First-principles data

With r2SCAN, we obtain for an additional H atom in a-Ru70Ta30 (in one cell, at the most stable site, with nearby atoms Ru 1.79, Ru 1.88, Ta 2.11, Ta 2.24 Å away) (remark: a learned potential made the glass) a Bader charge on H of -0.34 e, an approximate partial molar volume of hydrogen (per atom) of 2.1 Å^3 and a largest displacement of any host atom (here Ta) of 0.13 Å. Calculations on cleavage through a sheet of interstitial H in the (111) plane of C (space group Fd-3m) (9.12 H per nm² or 1 per 2 primitive cells of the plane, neutral cell, cut between atomic planes 1.54 Å apart, with H on the relaxed surface after cleaving) with r2SCAN yield a Bader charge on H of 0.02 e, a nearest H–C separation of 1.097 Å, a height h_H above the highest host surface atom of 1.10 Å and an atomic magnetic moment of hydrogen of 0.00 μ_B. Calculations on an additional H atom in a-Ta50C25N25 (most stable position in a single cell, tantalum neighbors at 1.90, 2.05 and 2.15 Å) with r2SCAN (remark: a learned potential made the glass) yield a Bader charge on H of -0.50 e, an approximate partial molar volume of hydrogen (per atom) of 0.5 Å^3 and a largest displacement of any host atom (here Ta) of 0.05 Å. With r2SCAN, we obtain for cleavage through a sheet of interstitial H in the (111) plane of Rh (space group No. 225) (H coverage 5.33 atoms nm⁻² or 1 per 3 primitive 1×1 cells of the plane, no net cell charge, cut through a 2.19 Å interlayer gap, H embedded in the bulk before separation) (remark: r2SCAN probably overstates the clean faces' magnetism) a Bader charge on H of -0.08 e, a nearest H–Rh separation of 1.94 Å and an elongation along the sheet normal of 0.07 Å.